Formula  Space group  Case  Method  Remark  Result
tantalum heminitride (Ta2N)  P-31m  solute Mn atoms, rich limits set by the pure elements or spontaneous vacancies, ignoring other compounds  RPBE on r²SCAN geometries  the same calculation in r2SCAN missed its lab check  activation energy for Ta-vacancy-mediated diffusion at equilibrium under Ta-rich conditions, referenced to the most stable site 5.10 eV; activation energy for Ta-vacancy-mediated diffusion at equilibrium under N-rich conditions, referenced to the most stable site 3.93 eV
Ta4N3 (tantalum nitride)  I4/mmm  solute Ni atoms, an ordered alloy, rich limits set by the pure elements or spontaneous vacancies, ignoring other compounds  r²SCAN  this method missed its lab check  activation energy for Ta-vacancy-mediated diffusion at equilibrium under Ta-rich conditions, referenced to the most stable site 4.29 eV; activation energy for Ta-vacancy-mediated diffusion at equilibrium under N-rich conditions, referenced to the most stable site 4.01 eV
tantalum monocarbide (TaC)  Fm-3m  solute Co atoms, rich limits set by the pure elements or spontaneous vacancies, ignoring other compounds  PBEsol on r²SCAN geometries  the same calculation in r2SCAN missed its lab check  activation energy for Ta-vacancy-mediated diffusion at equilibrium under Ta-rich conditions, referenced to the most stable site 7.80 eV; activation energy for C-vacancy-mediated diffusion at equilibrium under Ta-rich conditions, referenced to the most stable site 2.52 eV; activation energy for Ta-vacancy-mediated diffusion at equilibrium under C-rich conditions, referenced to the most stable site 7.00 eV; activation energy for C-vacancy-mediated diffusion at equilibrium under C-rich conditions, referenced to the most stable site 3.43 eV
tantalum mononitride (TaN)  P-6m2  solute Ni atoms, rich limits set by the pure elements or spontaneous vacancies, ignoring other compounds  RPBE on r²SCAN geometries  the same calculation in r2SCAN missed its lab check; this route is in doubt  activation energy for Ta-vacancy-mediated diffusion at equilibrium under Ta-rich conditions, referenced to the most stable site 5.33 eV; activation energy for Ta-vacancy-mediated diffusion at equilibrium under N-rich conditions, referenced to the most stable site 3.44 eV
tantalum disilicide (TaSi2)  P6222  solute Mo atoms, rich limits set by the pure elements or spontaneous vacancies, ignoring other compounds  r²SCAN  this method missed its lab check; this route is in doubt  activation energy for Ta-vacancy-mediated diffusion at equilibrium under Ta-rich conditions, referenced to the most stable site 9.09 eV; activation energy for Ta-vacancy-mediated diffusion at equilibrium under Si-rich conditions, referenced to the most stable site 7.71 eV